Relaxed structures from a DFT study of Ag on Zn's site next to a vacancy of S in ZnS (F-43m)

They can include metastable forms and reference structures, such as a clean host or a free molecule. Learned potentials proposed many of the starting structures, and made any amorphous part.

A periodic cell (AgS127Zn127, charge +1), relaxed in DD-r2SCAN (18.4% exact exchange):
255
Lattice="-10.7866 10.7866 10.7866 10.7866 -10.7866 10.7866 10.7866 10.7866 -10.7866" pbc="T T T"
Zn 11.148 7.765 -7.765
Zn 7.764 11.149 -7.765
S 9.422 6.736 -6.736
S 6.735 9.423 -6.736
Zn 5.385 5.387 -5.386
Zn 10.789 5.356 -5.356
Zn 5.355 10.79 -5.356
Zn 8.101 8.102 -5.347
Zn 10.783 10.784 -5.348
S 14.82 4.053 -4.053
S 4.052 14.822 -4.053
S 4.042 4.043 -4.043
S 9.425 4.038 -4.037
S 6.742 6.743 -4.049
S 12.13 6.746 -4.049
S 4.037 9.427 -4.037
S 9.44 9.441 -4.025
S 6.745 12.131 -4.049
Zn 5.376 2.687 -2.686
Zn 10.782 2.69 -2.69
Zn 16.178 2.709 -2.709
Zn 2.686 5.378 -2.686
Zn 8.082 5.391 -2.685
Zn 13.482 5.394 -2.693
Zn 5.39 8.083 -2.685
Zn 10.794 8.084 -2.675
Zn 2.689 10.784 -2.69
Zn 8.083 10.795 -2.675
Zn 5.393 13.483 -2.694
Zn 2.708 16.179 -2.709
S 14.83 1.356 -1.355
S 20.078 1.43 -1.429
S 6.734 4.043 -1.35
S 12.128 4.049 -1.353
S 4.042 6.736 -1.35
S 4.048 12.129 -1.353
S 1.355 14.831 -1.355
S 1.429 20.08 -1.429
S 4.025 1.342 -1.342
S 9.432 1.348 -1.348
S 1.341 4.026 -1.342
S 9.435 6.741 -1.347
S 1.347 9.433 -1.348
S 6.74 9.436 -1.347
Ag 0.213 0.214 -0.213
Zn 5.391 0.008 -0.007
Zn 10.777 0.002 -0.001
Zn 16.133 -0.002 0.003
Zn 2.7 2.702 0.036
Zn 8.082 2.697 -0.001
Zn 13.473 2.7 -0.007
Zn 0.006 5.392 -0.007
Zn 5.4 5.401 0.001
Zn 10.783 5.393 0.005
Zn 2.696 8.084 -0.001
Zn 8.094 8.095 0.005
Zn 0.001 10.779 -0.001
Zn 5.392 10.784 0.005
Zn 2.699 13.474 -0.007
Zn -0.003 16.135 0.003
S 9.436 -1.346 1.346
S 14.811 -1.346 1.346
S 12.133 1.348 1.341
S 6.737 1.35 1.349
S 17.499 1.382 1.32
S 9.434 4.043 1.345
S 14.813 4.063 1.335
S 1.349 6.739 1.349
S 6.747 6.748 1.346
S 12.127 6.748 1.347
S -1.347 9.437 1.346
S 4.042 9.435 1.345
S 1.347 12.134 1.341
S 6.746 12.128 1.347
S -1.347 14.812 1.346
S 4.062 14.814 1.335
S 1.381 17.5 1.32
S 4.057 -1.353 1.354
S -1.355 4.059 1.354
S 4.065 4.066 1.357
S 9.44 9.441 1.35
S 1.429 1.43 1.494
Zn 5.408 -2.698 2.698
Zn 10.781 -2.692 2.692
Zn 16.133 -2.685 2.685
Zn 2.767 0.031 2.705
Zn 8.085 0 2.692
Zn 13.461 0.009 2.703
Zn 5.4 2.707 2.699
Zn 10.778 2.691 2.687
Zn 16.134 2.745 2.697
Zn 0.03 2.768 2.705
Zn -2.699 5.409 2.698
Zn 2.705 5.401 2.699
Zn 8.089 5.395 2.691
Zn 13.471 5.405 2.697
Zn -0.001 8.086 2.692
Zn 5.394 8.09 2.691
Zn 10.786 8.095 2.701
Zn -2.693 10.782 2.692
Zn 2.69 10.779 2.687
Zn 8.094 10.787 2.701
Zn 0.007 13.462 2.703
Zn 5.404 13.472 2.697
Zn -2.686 16.134 2.685
Zn 2.744 16.135 2.697
S 4.041 -4.043 4.043
S 9.44 -4.039 4.039
S 14.835 -4.044 4.044
S 12.133 -1.35 4.046
S 6.747 -1.349 4.048
S 9.439 1.342 4.04
S 14.835 1.345 4.041
S -4.044 4.043 4.043
S 12.139 4.028 4.027
S 6.749 4.051 4.05
S -1.35 6.748 4.048
S 9.437 6.739 4.039
S 4.05 6.75 4.05
S -4.04 9.441 4.039
S 1.341 9.44 4.04
S 6.738 9.438 4.039
S -1.352 12.134 4.046
S 4.027 12.14 4.027
S -4.045 14.836 4.044
S 1.344 14.836 4.041
S 1.381 -1.32 4.074
S -1.321 1.382 4.074
S 4.085 1.36 4.085
S 1.358 4.086 4.084
Zn 5.397 -5.393 5.394
Zn 10.785 -5.386 5.386
Zn 2.744 -2.696 5.439
Zn 8.095 -2.697 5.392
Zn 13.471 -2.703 5.396
Zn 5.424 0.003 5.411
Zn 10.781 -0.003 5.394
Zn -2.697 2.745 5.439
Zn 2.708 2.709 5.395
Zn 8.089 2.686 5.382
Zn 13.479 2.697 5.393
Zn -5.395 5.399 5.394
Zn 0.002 5.425 5.411
Zn 5.392 5.393 5.388
Zn 10.789 5.376 5.362
Zn -2.698 8.096 5.392
Zn 2.684 8.09 5.382
Zn 8.088 8.089 5.378
Zn -5.387 10.786 5.386
Zn -0.004 10.782 5.394
Zn 5.375 10.79 5.361
Zn -2.705 13.472 5.396
Zn 2.695 13.48 5.393
S 9.429 -6.721 6.721
S 12.136 -4.051 6.744
S 6.736 -4.036 6.736
S 9.441 -1.352 6.744
S 12.139 1.343 6.738
S 1.355 1.356 6.743
S 9.451 4.027 6.724
S -4.037 6.737 6.736
S 6.743 6.744 6.744
S 12.145 6.703 6.701
S -6.722 9.43 6.721
S -1.353 9.442 6.744
S 9.432 9.433 6.729
S 4.026 9.452 6.724
S -4.052 12.137 6.744
S 1.342 12.14 6.738
S 6.701 12.146 6.701
S 4.062 -1.334 6.76
S 6.758 1.353 6.759
S -1.335 4.063 6.76
S 4.052 4.053 6.752
S 1.352 6.76 6.759
Zn 8.089 5.348 8.042
Zn 5.347 8.091 8.042
Zn 10.816 8.082 8.019
Zn 8.08 10.817 8.019
Zn 10.75 -8.085 8.086
Zn 8.087 -5.386 8.081
Zn 5.404 -2.696 8.101
Zn 10.787 -2.703 8.09
Zn 2.699 0.007 8.1
Zn 8.099 -0.007 8.096
Zn 0.006 2.7 8.1
Zn 5.393 2.694 8.09
Zn 10.793 2.687 8.087
Zn -2.698 5.405 8.101
Zn 2.693 5.394 8.09
Zn -5.387 8.088 8.081
Zn -0.009 8.1 8.096
Zn -8.086 10.751 8.085
Zn -2.704 10.788 8.09
Zn 2.686 10.794 8.087
S 6.701 -6.7 9.427
S 4.027 -4.027 9.434
S 9.437 -4.048 9.437
S 1.347 -1.34 9.44
S 6.746 -1.347 9.445
S -1.342 1.348 9.44
S 9.445 1.347 9.439
S 4.048 1.353 9.444
S -4.028 4.028 9.434
S 1.352 4.049 9.444
S 6.745 4.05 9.442
S -6.701 6.703 9.427
S -1.348 6.748 9.445
S 4.049 6.746 9.442
S 9.466 6.713 9.405
S -4.049 9.438 9.437
S 1.346 9.446 9.439
S 6.712 9.467 9.405
Zn 7.764 7.765 10.425
Zn 8.08 -8.018 10.756
Zn 5.375 -5.361 10.784
Zn 2.69 -2.686 10.795
Zn 8.094 -2.7 10.787
Zn 0.001 0.002 10.795
Zn 5.392 -0.004 10.79
Zn -2.687 2.691 10.795
Zn 2.689 2.69 10.79
Zn 8.083 2.676 10.779
Zn -5.362 5.376 10.784
Zn -0.005 5.393 10.79
Zn 5.355 5.356 10.784
Zn -8.02 8.082 10.756
Zn -2.702 8.095 10.787
Zn 2.674 8.084 10.779
S 6.738 -4.039 12.136
S 4.042 -1.344 12.139
S 1.347 1.348 12.141
S 6.74 1.348 12.138
S -1.346 4.044 12.139
S 4.037 4.038 12.147
S -4.04 6.739 12.136
S 1.347 6.741 12.138
S 6.735 6.736 12.151
Zn 5.394 -2.691 13.484
Zn 2.696 0.001 13.49
Zn 0 2.697 13.49
Zn 5.39 2.686 13.49
Zn -2.692 5.395 13.484
Zn 2.685 5.391 13.49
S 4.05 -4.049 14.823
S 1.349 -1.348 14.835
S -1.349 1.35 14.835
S 4.042 1.351 14.838
S 1.35 4.043 14.838
S -4.051 4.051 14.823
Zn 2.705 -2.699 16.173
Zn 0.006 0.008 16.182
Zn -2.7 2.706 16.173
Zn 2.686 2.687 16.196
S 1.341 1.342 17.547

A periodic cell (AgS127Zn127, charge -1), relaxed in DD-r2SCAN (18.4% exact exchange):
255
Lattice="-10.7866 10.7866 10.7866 10.7866 -10.7866 10.7866 10.7866 10.7866 -10.7866" pbc="T T T"
Ag 10.168 10.169 -10.169
Zn 10.605 8.299 -8.299
Zn 8.298 10.605 -8.298
S 9.454 6.814 -6.814
S 12.083 9.431 -6.797
S 6.813 9.455 -6.814
S 9.43 12.084 -6.797
S 14.823 6.748 -6.748
S 6.747 14.824 -6.748
Zn 5.392 5.393 -5.393
Zn 10.776 5.444 -5.444
Zn 16.171 5.4 -5.399
Zn 8.096 8.096 -5.42
Zn 13.441 8.105 -5.439
Zn 5.443 10.777 -5.444
Zn 8.104 13.442 -5.439
Zn 5.399 16.172 -5.399
S 9.444 4.072 -4.071
S 6.749 6.75 -4.058
S 12.127 6.75 -4.055
S 4.071 9.445 -4.071
S 9.44 9.44 -4.051
S 6.75 12.128 -4.055
S 4.044 4.044 -4.044
S 14.828 4.047 -4.047
S 4.047 14.829 -4.047
Zn 5.369 2.682 -2.682
Zn 10.783 2.713 -2.713
Zn 16.187 2.698 -2.697
Zn 2.681 5.369 -2.682
Zn 8.087 5.395 -2.703
Zn 13.477 5.4 -2.707
Zn 5.394 8.087 -2.703
Zn 10.782 8.096 -2.702
Zn 2.712 10.784 -2.713
Zn 8.095 10.782 -2.702
Zn 5.399 13.478 -2.707
Zn 2.697 16.187 -2.697
S 9.439 1.358 -1.358
S 6.737 4.044 -1.355
S 12.137 4.047 -1.351
S 4.043 6.737 -1.355
S 1.357 9.44 -1.358
S 4.046 12.137 -1.351
S 4.023 1.339 -1.338
S 14.84 1.345 -1.345
S 20.233 1.264 -1.264
S 1.338 4.024 -1.338
S 17.526 4.044 -1.343
S 9.437 6.741 -1.349
S 14.828 6.741 -1.35
S 6.741 9.438 -1.349
S 1.345 14.84 -1.345
S 6.741 14.828 -1.35
S 4.043 17.527 -1.343
S 1.263 20.234 -1.264
Zn 5.372 -0.005 0.005
Zn 10.783 0.005 -0.004
Zn 16.21 0.001 -0.001
Zn 2.612 2.613 0.042
Zn 8.083 2.697 -0.003
Zn 13.491 2.695 -0.001
Zn 18.899 2.659 -0.031
Zn -0.006 5.372 0.005
Zn 5.372 5.372 0.003
Zn 10.787 5.393 0
Zn 16.182 5.389 -0.001
Zn 2.696 8.083 -0.003
Zn 8.086 8.086 0.002
Zn 0.004 10.784 -0.004
Zn 5.392 10.788 0
Zn 2.695 13.492 -0.001
Zn 0 16.21 -0.001
Zn 5.388 16.182 -0.001
Zn 2.658 18.9 -0.031
S 9.437 -1.348 1.348
S 14.838 -1.346 1.347
S 1.263 1.264 1.34
S 6.738 1.348 1.347
S 12.134 1.349 1.347
S 4.018 4.019 1.338
S 9.436 4.044 1.347
S 1.348 6.739 1.347
S 6.732 6.733 1.343
S -1.349 9.438 1.348
S 4.044 9.437 1.347
S 9.438 9.439 1.349
S 1.348 12.135 1.347
S -1.347 14.838 1.347
S 4.033 -1.35 1.351
S 17.584 1.298 1.356
S -1.351 4.034 1.351
S 14.85 4.026 1.354
S 12.14 6.736 1.351
S 6.735 12.141 1.351
S 4.026 14.851 1.354
S 1.297 17.584 1.356
Zn 5.381 -2.686 2.686
Zn 10.784 -2.7 2.7
Zn 16.207 -2.69 2.69
Zn 2.658 0.032 2.673
Zn 8.085 0.004 2.698
Zn 13.488 -0.004 2.691
Zn 0.031 2.659 2.673
Zn 5.379 2.696 2.695
Zn 10.785 2.697 2.697
Zn 16.225 2.655 2.682
Zn -2.687 5.382 2.686
Zn 2.695 5.38 2.695
Zn 8.086 5.394 2.698
Zn 13.496 5.382 2.697
Zn 0.003 8.086 2.698
Zn 5.393 8.086 2.698
Zn 10.79 8.089 2.701
Zn -2.701 10.784 2.7
Zn 2.696 10.786 2.697
Zn 8.088 10.791 2.701
Zn -0.005 13.488 2.691
Zn 5.381 13.497 2.697
Zn -2.691 16.207 2.69
Zn 2.655 16.226 2.682
S 14.845 -4.037 4.037
S 6.742 -1.35 4.046
S 12.135 -1.349 4.046
S 4.043 1.343 4.047
S 14.842 1.342 4.037
S 1.343 4.044 4.047
S 6.737 4.045 4.046
S 12.136 4.042 4.046
S -1.351 6.743 4.046
S 4.044 6.738 4.046
S 9.436 6.741 4.044
S 6.74 9.436 4.044
S -1.349 12.136 4.046
S 4.041 12.137 4.046
S -4.037 14.845 4.037
S 1.341 14.842 4.037
S 9.443 -4.054 4.054
S 9.435 1.354 4.051
S -4.055 9.444 4.054
S 1.353 9.435 4.051
Zn 10.783 -5.414 5.414
Zn 8.089 -2.7 5.393
Zn 13.49 -2.699 5.392
Zn 0 0.001 5.363
Zn 5.388 0.001 5.391
Zn 10.786 0.001 5.394
Zn 2.697 2.698 5.386
Zn 8.089 2.71 5.405
Zn 13.493 2.691 5.387
Zn 0 5.389 5.391
Zn 5.399 5.4 5.402
Zn 10.787 5.396 5.398
Zn -2.701 8.089 5.394
Zn 2.709 8.09 5.405
Zn 8.1 8.101 5.405
Zn -5.415 10.784 5.414
Zn 0.001 10.787 5.394
Zn 5.395 10.788 5.398
Zn 10.781 10.782 5.415
Zn -2.7 13.49 5.392
Zn 2.691 13.494 5.387
S 6.74 -4.048 6.742
S 12.141 -4.049 6.743
S 4.026 -1.354 6.723
S 9.439 -1.35 6.742
S 1.345 1.345 6.733
S 6.741 1.35 6.745
S 12.137 1.351 6.74
S -1.354 4.026 6.723
S 4.047 4.047 6.744
S -4.049 6.741 6.742
S 1.349 6.741 6.745
S 12.129 6.74 6.743
S -1.351 9.44 6.743
S -4.05 12.142 6.743
S 1.35 12.138 6.74
S 6.739 12.13 6.743
S 9.448 -6.768 6.768
S 9.432 4.064 6.761
S 6.747 6.748 6.75
S -6.768 9.449 6.768
S 4.063 9.433 6.761
S 9.436 9.436 6.753
Zn 8.092 -5.407 8.091
Zn 5.381 -2.697 8.077
Zn 10.789 -2.703 8.09
Zn 2.695 0.002 8.082
Zn 8.089 -0.001 8.09
Zn 0.001 2.695 8.082
Zn 5.399 2.707 8.096
Zn 10.788 2.705 8.092
Zn -2.697 5.381 8.077
Zn 2.707 5.4 8.096
Zn 8.104 5.44 8.132
Zn -5.408 8.092 8.091
Zn -0.001 8.09 8.09
Zn 5.439 8.105 8.132
Zn 10.818 8.114 8.128
Zn -2.704 10.789 8.09
Zn 2.704 10.788 8.092
Zn 8.113 10.818 8.128
Zn 10.744 -8.174 8.174
Zn -8.175 10.745 8.174
S 9.439 -4.048 9.438
S 6.735 -1.351 9.433
S 1.348 -1.347 9.439
S -1.347 1.349 9.439
S 9.439 1.348 9.438
S 4.046 1.351 9.436
S 1.351 4.047 9.436
S 6.75 4.056 9.445
S -1.352 6.736 9.433
S 4.055 6.75 9.445
S -4.048 9.44 9.439
S 1.347 9.44 9.438
S 9.43 6.798 9.49
S 6.797 9.431 9.489
Zn 2.696 -2.697 10.787
Zn 8.088 -2.701 10.783
Zn 0.004 0.004 10.79
Zn 5.392 0 10.786
Zn -2.697 2.696 10.788
Zn 2.712 2.713 10.79
Zn 8.095 2.702 10.791
Zn 0 5.393 10.786
Zn 5.443 5.444 10.796
Zn -2.702 8.089 10.783
Zn 2.701 8.095 10.791
Zn 8.298 8.299 10.968
S 6.74 -4.043 12.137
S 4.044 -1.347 12.137
S 6.741 1.349 12.136
S 1.357 1.358 12.134
S -1.347 4.044 12.137
S 4.071 4.072 12.129
S -4.044 6.741 12.137
S 1.348 6.741 12.136
S 6.813 6.814 12.118
Zn 5.393 -2.697 13.487
Zn 2.696 0.003 13.49
Zn 0.002 2.697 13.49
Zn 5.394 2.704 13.486
Zn -2.698 5.393 13.487
Zn 2.703 5.395 13.486
S 4.045 -4.046 14.835
S 1.348 -1.347 14.835
S -1.347 1.348 14.835
S 4.043 1.355 14.836
S -4.046 4.045 14.835
S 1.354 4.044 14.836
Zn 2.695 -2.694 16.194
Zn -2.695 2.696 16.194
Zn 2.681 2.682 16.204
S 1.338 1.339 17.55

A periodic cell (AgS127Zn127, charge +1), relaxed in r2SCAN:
255
Lattice="-10.7804 10.7804 10.7804 10.7804 -10.7804 10.7804 10.7804 10.7804 -10.7804" pbc="T T T"
Zn 11.14 7.761 -7.761
Zn 7.761 11.141 -7.761
S 9.415 6.732 -6.731
S 6.731 9.416 -6.732
Zn 5.382 5.384 -5.383
Zn 10.783 5.355 -5.354
Zn 5.354 10.785 -5.354
Zn 8.096 8.097 -5.344
Zn 10.776 10.778 -5.344
S 14.812 4.05 -4.05
S 4.04 4.041 -4.04
S 9.421 4.036 -4.036
S 6.737 6.739 -4.046
S 12.124 6.742 -4.046
S 4.035 9.422 -4.036
S 9.434 9.436 -4.021
S 6.741 12.125 -4.046
S 4.049 14.813 -4.05
Zn 5.374 2.685 -2.685
Zn 10.777 2.689 -2.688
Zn 16.168 2.708 -2.707
Zn 2.684 5.375 -2.685
Zn 8.078 5.388 -2.684
Zn 13.475 5.391 -2.692
Zn 5.387 8.079 -2.684
Zn 10.788 8.079 -2.673
Zn 2.688 10.778 -2.688
Zn 8.078 10.789 -2.673
Zn 5.389 13.476 -2.691
Zn 2.707 16.169 -2.707
S 14.821 1.355 -1.354
S 20.067 1.428 -1.428
S 12.122 4.046 -1.351
S 4.045 12.123 -1.351
S 1.354 14.822 -1.354
S 1.427 20.068 -1.428
S 4.023 1.342 -1.341
S 9.426 1.348 -1.348
S 1.341 4.024 -1.341
S 6.731 4.041 -1.35
S 4.04 6.732 -1.35
S 9.429 6.737 -1.346
S 1.347 9.428 -1.348
S 6.736 9.431 -1.346
Ag 0.218 0.219 -0.218
Zn 5.388 0.008 -0.007
Zn 10.771 0.002 -0.002
Zn 16.124 -0.003 0.003
Zn 2.698 2.699 0.036
Zn 8.078 2.696 -0.001
Zn 13.465 2.699 -0.006
Zn 0.007 5.389 -0.007
Zn 5.397 5.398 0.001
Zn 10.777 5.39 0.005
Zn 2.694 8.079 -0.001
Zn 8.089 8.09 0.006
Zn 0.001 10.772 -0.001
Zn 5.389 10.778 0.005
Zn 2.697 13.467 -0.006
Zn -0.004 16.125 0.003
S 9.43 -1.345 1.345
S 14.801 -1.345 1.345
S 6.734 1.35 1.348
S 12.125 1.348 1.34
S 17.489 1.381 1.318
S 9.428 4.041 1.344
S 14.805 4.06 1.335
S 1.348 6.735 1.348
S 6.743 6.744 1.346
S 12.121 6.743 1.347
S -1.346 9.431 1.345
S 4.04 9.43 1.344
S 9.435 9.436 1.35
S 1.346 12.126 1.34
S 6.742 12.122 1.347
S -1.346 14.802 1.346
S 4.058 14.806 1.335
S 1.38 17.49 1.318
S 4.055 -1.352 1.353
S -1.353 4.056 1.353
S 4.062 4.063 1.356
S 1.427 1.428 1.494
Zn 5.405 -2.696 2.696
Zn 10.774 -2.69 2.691
Zn 16.123 -2.683 2.684
Zn 2.766 0.031 2.705
Zn 8.08 0.001 2.69
Zn 13.453 0.009 2.702
Zn 5.397 2.705 2.697
Zn 10.772 2.689 2.685
Zn 16.127 2.741 2.696
Zn 0.029 2.768 2.705
Zn -2.697 5.406 2.696
Zn 2.704 5.398 2.697
Zn 8.084 5.392 2.69
Zn 13.464 5.401 2.696
Zn -0.001 8.082 2.69
Zn 5.391 8.085 2.69
Zn 10.78 8.091 2.699
Zn -2.691 10.775 2.691
Zn 2.688 10.773 2.685
Zn 8.09 10.781 2.699
Zn 0.007 13.454 2.702
Zn 5.4 13.465 2.696
Zn -2.685 16.125 2.684
Zn 2.74 16.128 2.696
S 4.04 -4.04 4.041
S 9.434 -4.037 4.037
S 14.826 -4.042 4.042
S 6.743 -1.348 4.046
S 12.126 -1.35 4.044
S 9.433 1.341 4.038
S 14.826 1.344 4.039
S -4.042 4.041 4.041
S 6.745 4.048 4.047
S 12.131 4.026 4.025
S -1.349 6.744 4.046
S 4.047 6.746 4.047
S 9.432 6.735 4.037
S -4.038 9.435 4.037
S 1.34 9.434 4.038
S 6.734 9.433 4.037
S -1.351 12.127 4.044
S 4.025 12.132 4.025
S -4.043 14.827 4.042
S 1.343 14.827 4.039
S 1.38 -1.317 4.071
S -1.319 1.381 4.071
S 4.083 1.359 4.082
S 1.358 4.085 4.082
Zn 5.394 -5.39 5.391
Zn 10.779 -5.383 5.383
Zn 2.74 -2.696 5.434
Zn 8.09 -2.695 5.389
Zn 13.464 -2.701 5.393
Zn 5.421 0.003 5.408
Zn 10.775 -0.003 5.391
Zn -2.697 2.741 5.434
Zn 2.707 2.708 5.392
Zn 8.084 2.685 5.38
Zn 13.471 2.695 5.39
Zn -5.392 5.396 5.391
Zn 0.002 5.422 5.409
Zn 5.389 5.39 5.385
Zn 10.782 5.372 5.359
Zn -2.696 8.091 5.389
Zn 2.684 8.085 5.38
Zn 8.083 8.084 5.375
Zn -5.384 10.78 5.383
Zn -0.004 10.776 5.391
Zn 5.371 10.783 5.359
Zn -2.702 13.465 5.393
Zn 2.694 13.472 5.39
S 9.424 -6.717 6.718
S 6.732 -4.034 6.732
S 12.129 -4.049 6.74
S 9.436 -1.351 6.74
S 12.131 1.342 6.735
S 1.354 1.355 6.739
S 9.445 4.026 6.721
S 4.049 4.05 6.748
S -4.035 6.734 6.733
S 6.739 6.74 6.74
S 12.139 6.699 6.696
S -6.719 9.425 6.718
S -1.352 9.437 6.74
S 4.025 9.446 6.721
S 9.427 9.428 6.725
S -4.05 12.131 6.74
S 1.341 12.132 6.735
S 6.697 12.14 6.696
S 4.059 -1.334 6.755
S 6.755 1.352 6.755
S -1.336 4.06 6.755
S 1.351 6.756 6.755
Zn 8.084 5.347 8.039
Zn 5.346 8.085 8.04
Zn 10.81 8.076 8.013
Zn 8.075 10.811 8.013
Zn 10.744 -8.081 8.082
Zn 8.082 -5.383 8.076
Zn 5.4 -2.695 8.096
Zn 10.78 -2.701 8.085
Zn 2.697 0.007 8.095
Zn 8.094 -0.008 8.092
Zn 0.006 2.699 8.095
Zn 5.389 2.692 8.086
Zn 10.786 2.686 8.082
Zn -2.696 5.401 8.096
Zn 2.691 5.391 8.086
Zn -5.384 8.083 8.076
Zn -0.009 8.095 8.092
Zn -8.082 10.745 8.081
Zn -2.703 10.782 8.085
Zn 2.685 10.787 8.082
S 6.697 -6.696 9.422
S 4.025 -4.025 9.429
S 9.432 -4.046 9.431
S 1.346 -1.34 9.435
S 6.742 -1.346 9.439
S -1.341 1.347 9.435
S 9.44 1.346 9.433
S 4.045 1.352 9.438
S -4.026 4.026 9.429
S 1.351 4.046 9.439
S 6.741 4.046 9.437
S -6.697 6.699 9.422
S -1.348 6.743 9.44
S 4.045 6.742 9.437
S 9.462 6.71 9.4
S -4.047 9.433 9.431
S 1.345 9.441 9.433
S 6.709 9.463 9.4
Zn 7.76 7.761 10.42
Zn 8.075 -8.013 10.75
Zn 5.371 -5.358 10.778
Zn 2.688 -2.685 10.788
Zn 8.09 -2.699 10.78
Zn 0.001 0.002 10.789
Zn 5.389 -0.005 10.783
Zn -2.686 2.689 10.789
Zn 2.688 2.689 10.783
Zn 8.078 2.674 10.772
Zn -5.359 5.372 10.778
Zn -0.006 5.39 10.783
Zn 5.354 5.355 10.777
Zn -8.014 8.076 10.75
Zn -2.7 8.091 10.78
Zn 2.672 8.079 10.772
S 6.734 -4.037 12.129
S 4.04 -1.344 12.132
S 1.347 1.348 12.134
S 6.736 1.346 12.131
S -1.345 4.041 12.132
S 4.035 4.036 12.139
S -4.038 6.735 12.129
S 1.345 6.737 12.131
S 6.731 6.732 12.145
Zn 5.391 -2.689 13.476
Zn 2.695 0.001 13.482
Zn 0 2.696 13.482
Zn 5.387 2.684 13.482
Zn -2.69 5.392 13.476
Zn 2.683 5.388 13.482
S 4.047 -4.047 14.815
S 1.348 -1.347 14.827
S -1.348 1.349 14.827
S 4.04 1.35 14.829
S -4.048 4.048 14.815
S 1.349 4.041 14.829
Zn 2.704 -2.697 16.163
Zn 0.007 0.008 16.172
Zn -2.698 2.705 16.163
Zn 2.684 2.685 16.187
S 1.341 1.342 17.537
